Computed values

Q: What does PBEsol+SOC give for La6GaFeO2 (Fm-3m) (remark: not the ground state; doubtful: the cell and its end members may not have kept one structure)?
A: The excess enthalpy over a mechanical mixture of Pm-3m La$_3$GaO and Pm-3m La$_3$FeO is 9.070 meV per atom.